Simulation summary

Q: What does r2SCAN give for a neutral Va_O center in KBa₇Bi₄Sc₄O₂₄ (space group P4̄3m, #215) (O-rich)?
A: The energy of formation is 0.08 eV.

Task: estimate the r2SCAN result for CeZr₂C₂N (space group P4/nmm, #129).
Answer: cell volume per atom 14.1 Å^3/atom

Q: What does r2SCAN+rVV10 give for ZnTeO₃ (space group Pnma, #62)?
A: The bulk modulus K is 99 GPa.

Q: What does r2SCAN give for the (211) surface of SrGa2SeS3 (space group Fddd)?
A: The specific surface energy is 0.47 J/m^2.

Q: What does r2SCAN+U give for the potassium barium copper oxide KBaCu₃O₆ (space group Immm, #71)?
A: The net magnetic moment μ is 0.00 μB/atom.

Q: What does r2SCAN give for a (010)-oriented surface of rhodium arsenide RhAs₂ (space group P2₁/c, #14)?
A: The specific surface energy is 1.29 J/m^2.

Task: estimate the r2SCAN result for Se₈S (space group P3₁21, #152).
Answer: calculated energy gap 0.61 eV

Q: What does r2SCAN give for DyUO4 (space group Fd-3m)?
A: The formation energy from the elements is -3.78 eV/atom.

Task: estimate the r2SCAN+U result for a neutral Va_O center in magnesium cobalt oxide Mg₃CoO₄ (space group Pm3̄m, #221).
Answer: vacancy-induced change in total magnetic moment 0.00 Bohr magnetons

Task: estimate the r2SCAN+rVV10 result for the (110) surface of La3CTe (space group Pm-3m).
Answer: work function Φ 2.80 eV

Q: What does r2SCAN+rVV10 give for Sr3Sn2Se5 (space group P1)?
A: The formation energy from the elements is -1.60 eV/atom.

Q: What does HSEsol give for CaHf2GeO7 (space group Cmcm)?
A: The calculated smallest valence-to-conduction band separation at the same k-point is 6.21 eV, the bandgap calculated with spin–orbit coupling (SOC) is 6.06 eV, the theoretical density is 7.93 g cm⁻³ and the energy relative to competing phases is -15 meV atom⁻¹.

Task: estimate the r2SCAN result for the intermetallic Hf₃Au₄Sn₄ (101) surface (space group I4̄2m, #121).
Answer: E_vac − E_VBM 4.49 eV

Experimentally, NaAgF4 (KBrF4 type, I4/mcm) has a density of 4.23 g/cm³ (powder, X-ray density).
Task: estimate the HSE06+D3 result for the sodium silver fluoride NaAgF₄ (space group Cmc2₁, #36).
Answer: calculated smallest valence-to-conduction band separation at the same k-point 3.94 eV, bandgap calculated with spin–orbit coupling (SOC) 3.91 eV, theoretical density 4.11 g cm⁻³ and energy relative to competing phases 57 meV atom⁻¹

Task: estimate the r2SCAN result for intermetallic NiIr₃ (space group P6₃/mmc, #194).
Answer: shear modulus of elasticity 126 GPa and E-modulus 335 GPa

Task: estimate the r2SCAN result for the copper platinum oxide CuPt₃O₄ (space group Pmmm, #47) (remark: the magnetic order is undecided).
Answer: maximum local magnetic moment 0.36 Bohr magnetons, μ0M 0.00 T, absolute value of the spin polarization at EF 0.00 % and min(E_non-FM) − EFM -2 meV per magnetic atom